RaCuB$_{2}$O$_{5}$ (space group C2, no. 5), neutral vacancy on the boron sublattice, supercell size: 27 atoms | DFT-r2SCAN | average outward breathing displacement of the defect's nearest neighbours: 0.161 Å | maximum displacement of a host atom from its unrelaxed position: 0.495 Å
SrPd2GaSn (space group P4/nmm), neutral Pd vacancy (4-fold site), 30-atom cell | DFT-PBEsol | average outward breathing displacement of the defect's nearest neighbours: -0.181 Å | maximum displacement of a host atom from its unrelaxed position: 0.214 Å
Ba2AgCu3As4 (space group P-4m2), neutral As-on-Cu antisite (5-fold site), 30-atom cell | DFT-r2SCAN | average outward breathing displacement of the defect's nearest neighbours: 0.142 Å | maximum displacement of a host atom from its unrelaxed position: 0.174 Å
Ta2Si (space group Pnma), neutral Si vacancy, 24-atom cell | DFT-r2SCAN | average outward breathing displacement of the defect's nearest neighbours: -0.017 Å | maximum displacement of a host atom from its unrelaxed position: 0.161 Å
Sc$_{2}$PdAg (space group Fm$\bar{3}$m, no. 225), neutral vacancy on the palladium sublattice, supercell size: 32 atoms | DFT-r2SCAN | average outward breathing displacement of the defect's nearest neighbours: -0.022 Å | maximum displacement of a host atom from its unrelaxed position: 0.035 Å
ZnPSeS$_{2}$, neutral selenium on the phosphorus site in a sheet, supercell size: 30 atoms | DFT-r2SCAN (remark: doubtful: the cell, or its vacuum, may be too small for this result) | average outward breathing displacement of the defect's nearest neighbours: 0.275 Å | maximum displacement of a host atom from its unrelaxed position: 0.800 Å
La$_{2}$IrRhP$_{2}$O$_{2}$ (space group P$\bar{4}$m2, no. 115), neutral vacancy on the oxygen sublattice (site 1 of 2), supercell size: 32 atoms | DFT-r2SCAN | average outward breathing displacement of the defect's nearest neighbours: 0.154 Å | maximum displacement of a host atom from its unrelaxed position: 0.164 Å
ordered Ba$_{0.0625}$Sr$_{0.9375}$ (space group P4/mmm, no. 123), neutral vacancy on the strontium sublattice (site 6 of 7), supercell size: 32 atoms | DFT-r2SCAN | average outward breathing displacement of the defect's nearest neighbours: -0.032 Å | maximum displacement of a host atom from its unrelaxed position: 0.145 Å
Pt$_{4}$Ni$_{4}$Ge$_{5}$Si$_{3}$ (space group Cm, no. 8), neutral vacancy on the germanium sublattice (site 3 of 4), supercell size: 32 atoms | DFT-r2SCAN | average outward breathing displacement of the defect's nearest neighbours: -0.011 Å | maximum displacement of a host atom from its unrelaxed position: 0.138 Å
Ba$_{6}$RhSb$_{2}$ (space group P31m, no. 157), neutral rhodium on the antimony site, supercell size: 27 atoms | DFT-PBEsol | average outward breathing displacement of the defect's nearest neighbours: -0.142 Å | maximum displacement of a host atom from its unrelaxed position: 0.247 Å
HfCo$_{5}$ (space group F$\bar{4}$3m, no. 216), neutral vacancy on the hafnium sublattice, supercell size: 24 atoms | DFT-r2SCAN | average outward breathing displacement of the defect's nearest neighbours: -0.082 Å | maximum displacement of a host atom from its unrelaxed position: 0.207 Å
ordered Mg$_{0.5}$Zn$_{0.5}$Pd (space group I4/mmm, no. 139), neutral vacancy on the zinc sublattice, supercell size: 32 atoms | DFT-r2SCAN | average outward breathing displacement of the defect's nearest neighbours: -0.012 Å | maximum displacement of a host atom from its unrelaxed position: 0.108 Å
Mg$_{2}$La (space group P6$_{3}$/mmc, no. 194), neutral vacancy on the magnesium sublattice (site 1 of 2), supercell size: 36 atoms | DFT-r2SCAN | average outward breathing displacement of the defect's nearest neighbours: -0.020 Å | maximum displacement of a host atom from its unrelaxed position: 0.082 Å
HfSiS (space group P4/nmm), neutral Hf vacancy, 24-atom cell | DFT-r2SCAN | average outward breathing displacement of the defect's nearest neighbours: 0.007 Å | maximum displacement of a host atom from its unrelaxed position: 0.121 Å
CrFe$_{2}$Ni$_{9}$ (space group P4/mmm, no. 123), neutral vacancy on the chromium sublattice, supercell size: 48 atoms | DFT-r2SCAN | average outward breathing displacement of the defect's nearest neighbours: -0.045 Å | maximum displacement of a host atom from its unrelaxed position: 0.051 Å
SrAuZnSi2 (space group I-4m2), neutral Sr vacancy, 25-atom cell | DFT-r2SCAN | average outward breathing displacement of the defect's nearest neighbours: -0.036 Å | maximum displacement of a host atom from its unrelaxed position: 0.093 Å
Hf$_{2}$Cr$_{3}$Ir (space group P6$_{3}$/mmc, no. 194), neutral vacancy on the iridium sublattice, supercell size: 36 atoms | DFT-r2SCAN | average outward breathing displacement of the defect's nearest neighbours: -0.024 Å | maximum displacement of a host atom from its unrelaxed position: 0.072 Å
Sc$_{6}$PtCu$_{5}$ (space group Cmmm, no. 65), neutral platinum on the copper site (site 1 of 3), supercell size: 36 atoms | DFT-r2SCAN | average outward breathing displacement of the defect's nearest neighbours: 0.012 Å | maximum displacement of a host atom from its unrelaxed position: 0.040 Å
HfTi$_{2}$C$_{3}$ (space group I4/mmm, no. 139), neutral vacancy on the hafnium sublattice, supercell size: 30 atoms | DFT-r2SCAN | average outward breathing displacement of the defect's nearest neighbours: 0.061 Å | maximum displacement of a host atom from its unrelaxed position: 0.073 Å
Zn$_{2}$GeSiN$_{4}$ (space group Pm, no. 6), neutral nitrogen on the zinc site (4-fold site), supercell size: 32 atoms | DFT-HSE06 | average outward breathing displacement of the defect's nearest neighbours: -0.064 Å | maximum displacement of a host atom from its unrelaxed position: 0.333 Å
Cu$_{4}$GaTe$_{5}$ (space group Cm, no. 8), neutral vacancy on the tellurium sublattice (site 3 of 5), supercell size: 30 atoms | DFT-r2SCAN | average outward breathing displacement of the defect's nearest neighbours: -0.771 Å | maximum displacement of a host atom from its unrelaxed position: 3.372 Å
GaAl$_{3}$N$_{2}$As$_{2}$ (space group Pm, no. 6), neutral aluminum on the gallium site, supercell size: 32 atoms | DFT-r2SCAN | average outward breathing displacement of the defect's nearest neighbours: -0.053 Å | maximum displacement of a host atom from its unrelaxed position: 0.054 Å
Ti$_{3}$Ir$_{2}$Si$_{3}$ (space group Cmcm, no. 63), neutral vacancy on the silicon sublattice (next to 2 Ir and 7 Ti), supercell size: 48 atoms | DFT-r2SCAN | average outward breathing displacement of the defect's nearest neighbours: -0.024 Å | maximum displacement of a host atom from its unrelaxed position: 0.332 Å
Ca2SnGeSe4 (space group P2/m), neutral Ge vacancy, 32-atom cell | DFT-r2SCAN | average outward breathing displacement of the defect's nearest neighbours: 0.116 Å | maximum displacement of a host atom from its unrelaxed position: 0.290 Å